DFT results

Task: estimate the PBE0-D3(BJ)//ωB97X-D3(BJ) result for the gas-phase dissociative electron attachment e⁻ + TaCl3(NEtMe) → TaCl2(NEtMe)⁻ + Cl (remark: not checked against measurements; a ground state's spin is unsure).
Answer: thermochemical threshold energy at 0 K 3.93 eV

Q: What does rev-vdW-DF2 give for SiCl₃OCH₃ adsorbed on the (10-12) facet of NbSi₂ with Si as the terminating layer?
A: The C-H bond length within the adsorbate is 1.10 Å, the C-O bond length within the adsorbate is 1.44 Å, the O-Si bond length within the adsorbate is 1.63 Å and the longest Si-Cl bond length within the adsorbate is 2.05 Å.

Task: estimate the DD-RSH-CAM result for substitutional Li (LiSi) in diamond cubic elemental silicon.
Answer: distance from the Li atom to its nearest neighbour, Si (charge -2) 2.33 Å and displacement of the Li atom from the lattice site (charge -2) 0.34 Å

Q: What does r2SCAN+rVV10 give for Mo(CO)6 adsorbed on bare Pt(111) (coverage 0.94 per nm², intact) (remark: the program warned about an electronic state; at best metastable, as a reacted form is lower in r2SCAN+rVV10)?
A: The net Bader charge on the adsorbate is 0.10 e and the work function change on adsorption is -0.13 eV.

Q: What does ωB97M-V//ωB97X-D3(BJ) give for the gas-phase dissociative electron attachment e⁻ + Mo(EtCp)(CO)(NO) → Mo(CO)(NO)⁻ + EtCp (remark: not checked against measurements; spin-contaminated)?
A: The thermochemical threshold energy at 0 K is 3.42 eV.

Task: estimate the DFT (r2SCAN) result for substitutional F at the O site in amorphous InGaZnO₄ (where the host O had one 1.96 Å bond to Zn and two bonds to In of 2.03 and 2.08 Å) (remark: a learned potential made the glass; not checked against measurements; one site in one model).
Answer: reaction energy of filling the O vacancy (negative if favourable) (from ½F2, charge 0 when empty and +1 when filled, Fermi level at the conduction band minimum) -4.20 eV and reaction energy of filling the O vacancy (negative if favourable) (from ½F2, charge +2 when empty and +1 when filled, Fermi level at the conduction band minimum) -4.05 eV

Task: estimate the r2SCAN+rVV10 result for a single adsorbed ruthenium atom on (111)-oriented iridium strained 3% in biaxial tension (remark: not checked against measurements; functionals disagree on its spin).
Answer: hopping diffusion barrier in the easiest direction 0.411 eV

Task: estimate the detailed balance with unit sticking on optB88-vdW//rev-vdW-DF2 result for Ti(N(CH3)2)3Cp adsorbed on Si-terminated C49-TiSi2(021) (axes a < c < b) (remark: the same calculation in rev-vdW-DF2 missed its lab check on binding energies).
Answer: log10 of the desorption rate constant in s⁻¹ (200 °C) 7.4, log10 of the desorption rate constant in s⁻¹ (300 °C) 9.7 and log10 of the desorption rate constant in s⁻¹ (400 °C) 11.2

Q: What does r2SCAN ΔSCF on r2SCAN+rVV10 geometries give for a C atom (in a molecule with no bond to the surface; bonded to 2 H, C and Si) of intact adsorbed Si(nPr)Cl3 on amorphous SiO₂ surface at a coverage of 4.1 OH per nm² (surface coverage 0.69 nm⁻²) (remark: not checked against measurements; one small patch, and a learned potential made the glass; the surface is metastable, as it has a lower form)?
A: The core-level C 1s binding-energy shift (relative to C bonded to 2 H, C and Si in gaseous Si(nPr)Cl3) is -0.78 eV, the initial-state part of the C 1s shift (relative to C bonded to 2 H, C and Si in gaseous Si(nPr)Cl3) is 0.01 eV and the final-state (screening) part of the C 1s shift (relative to C bonded to 2 H, C and Si in gaseous Si(nPr)Cl3) is -0.79 eV.

Task: estimate the ωB97M(2)//PBE0-D3(BJ) result for the gas-phase reaction SiH3(NHiPr) → SiH2 + iPrNH2 (remark: not checked against measurements).
Answer: activation enthalpy at 298 K (one step) 289.9 kJ/mol

Task: estimate the optB88-vdW//rev-vdW-DF2 result for the reaction Ti(CH3CH(CH3)O)* → Ti(CH3C(CH3)O)* + H* on Al-terminated Al3Ti(110) (remark: the same calculation in rev-vdW-DF2 missed its lab check; the barrier may be too low, as DFT didn't follow the whole path).
Answer: activation barrier from the adsorbed reactant 0.87 eV

Task: estimate the DFT (PBEsol) result for the band of the antisymmetric deformation of SiH3 bonded to Si (2 modes per cell) at the reacting site after the step SiH4(g) → SiH3* + H* (at the two atoms of one dimer (bare Si and bare Si)) on clean Si0.25Ge0.75(001)-2×1 (cell area 2.5 nm²) (remark: the product may have lower forms).
Answer: harmonic wavenumber (intensity-weighted mean) 886 cm-1

Task: estimate the ωB97M-V/SMD//B3LYP-D4 result for the reaction CH₃COOH + Hf(OH)₃(OHf(OH)₃) → Hf(OH)₃(OC(O)(CH₃)) + Hf(OH)₄ in aqueous solution (undissociated species, c = 1 mol/L, pure H2O as implicit solvent only) (remark: checked against only a few measurements).
Answer: Gibbs energy of reaction at 25 °C 5.4 kJ/mol and electronic energy of reaction 21.9 kJ/mol

Task: estimate the DFT (PBEsol) result for Sc-substituted AlN in the rocksalt structure (Sc cation-site fraction 8.33%) (cell and ions relaxed to zero stress, single Al₄₄Sc₄N₄₈ SQS cell).
Answer: lattice constant a 4.089 Å

Task: estimate the optB86b-vdW on r2SCAN geometries result for interstitial Ag diffusion in pentatitanium trisilicide (space group P6₃/mcm, no. 193) (remark: not checked against measurements).
Answer: migration barrier (along [001]) 0.31 eV, migration barrier (in all three dimensions) 3.33 eV, solution energy at the highest saddle (against bulk Ag) 2.53 eV, energy of the true interstitial above the lowest form, where it takes a host atom's site 0.19 eV and migration barrier as a true interstitial, never resting on a host atom's site 0.11 eV

Task: estimate the r2SCAN+rVV10 result for Co substituting for W in free-standing monolayer 2H-WS₂ (remark: such values missed their lab check).
Answer: transition level above valence band (+1/0) 0.26 eV, transition level below conduction band (+1/0) 1.71 eV, transition level relative to the vacuum level (+1/0) -5.69 eV, transition level above valence band (0/-1) 1.27 eV, transition level below conduction band (0/-1) 0.70 eV and transition level relative to the vacuum level (0/-1) -4.68 eV

Task: estimate the LAK on r2SCAN geometries result for a Ga atom (bonded to 5 O; to 4 O without the defect; 3.56 Å from the defect) at an O vacancy (charge +2; the missing O was bonded to 3 Ga; nearest metals Ga at 1.9 Å, Ga at 2.1 Å, Ga at 2.3 Å, Ga at 3.0 Å and Ga at 3.1 Å) in amorphous Ga2O3 (remark: such values missed their lab check; a learned potential made the glass; includes a lasting rearrangement of the glass).
Answer: quadrupole coupling C_Q of ⁷¹Ga 16.4 MHz

Task: estimate the RPBE on r2SCAN+rVV10 geometries result for one W atom on a free-standing trigonal-prismatic (1H) WSe₂ monolayer missing two adjacent Se atoms from its upper face (remark: the same calculation in r2SCAN+rVV10 missed its lab check).
Answer: binding energy (at its deepest site, against the free atom, positive if bound) 4.96 eV, energy relative to the free atom (at the transition state for passing through) -3.06 eV, energy relative to an adatom on the pristine sheet (at its deepest site) -4.38 eV and energy relative to an adatom on the pristine sheet (at the transition state for passing through) -2.48 eV

Q: What does DFT (r2SCAN) give for interstitial Ga in C (space group Fd-3m) (in the lowest form on its migration path) (remark: a rival form or path lies close; this method missed its lab check)?
A: The relaxation volume (charge +1, Fermi level at the valence band top) is 20.5 Å³ and the relaxation volume (charge +1, Fermi level at the conduction band bottom) is 21.3 Å³.

Task: estimate the r2SCAN+rVV10 result for aluminum-doped ZrO₂, monoclinic P21/c polymorph, 6.25% cation-site substitution, 1.56% of O sites vacant as compensation (in-plane cell vectors of the polar phase's (001) plane scaled by +2% biaxial strain, own orientation of lowest energy, one special quasi-random Zr₃₀Al₂O₆₃ cell) (remark: not checked against measurements).
Answer: mean static permittivity (at fixed strain) 19.1, static permittivity normal to the film (at fixed strain, with its long axis in the film's plane and its twofold axis in the film's plane) 21.5, mean optical permittivity 4.74, lowest principal static permittivity (at fixed strain) 16.2, middle principal static permittivity (at fixed strain) 19.3 and highest principal static permittivity (at fixed strain) 21.7

Q: What does RPBE give for interstitial He diffusion in cubic zirconium(III) nitride (path: the lowest for long-range travel) (remark: not checked against measurements)?
A: The lowest principal value of the saddle's elastic dipole less the ground state's orientation average (positive if it expands the crystal) is -6.1 eV, the middle principal value of the saddle's elastic dipole less the ground state's orientation average (positive if it expands the crystal) is 8.3 eV and the highest principal value of the saddle's elastic dipole less the ground state's orientation average (positive if it expands the crystal) is 10.1 eV.

Task: estimate the r2SCAN-D4/SMD//B3LYP-D4 with no outer waters result for the aqueous conversion of [Ti(C7H4O3)(OH)2(H2O)2] (distorted octahedral, singlet, ligand bound by 1 carboxyl O and 1 phenolic O) to [Ti(C7H4O3)(OH)2(H2O)] (trigonal bipyramidal, singlet, ligand bound by 1 carboxyl O and 1 phenolic O) (balanced by liquid water; ligand, in any protonation state: salicylate) (remark: not checked against measurements).
Answer: standard Gibbs energy change at 25 °C 4.3 kJ/mol

Task: estimate the rev-vdW-DF2 result for an ordered monolayer of the phosphonic acid C11H25O3P (R-PO(OH)2 → RPO3H* + ½ H2, R = undecyl) on bare TiN(100) (3.74 molecules per nm², 1 per cell) (remark: this kind of calculation missed its lab check; such changes were mostly too negative).
Answer: change in work function on coating 0.51 eV

Task: estimate the r2SCAN+rVV10 result for the band of the Ge-H stretch of GeH bonded to three Ge (2 modes per cell) at the reacting site after the step AsH3(g) → AsH2* + H* (at two bonded surface atoms (bare Ge and bare Ge)) on H/Ge(110) (H-capped everywhere but the reacting site) (cell area 1.4 nm²) (remark: the product may have lower forms).
Answer: mean length of the stretching bonds 1.545 Å and Cartesian force constant between the bond's two atoms (along the bond) 14.7 eV/Å²